Simulation summary

| Crystal | Space group | System | Theory | Remark | Result |
|---|---|---|---|---|---|
| tetragonal Pd9NiSn2 | #123 | Al(Sn) center, 1 in every 4 substituted | r²SCAN | doubtful: the cells may be in different spin or electronic states, so their differences needn't come from the stated change | net spin magnetization integrated over the cell 4.261 Bohr magnetons |
| tetragonal SnGe4SiN8 | #82 | neutral v(N) center (next to 2 Ge and 1 Si), 28-atom supercell | r²SCAN | - | net spin magnetization integrated over the cell 1 Bohr magnetons; maximum atom-resolved spin moment 0.110 Bohr magnetons |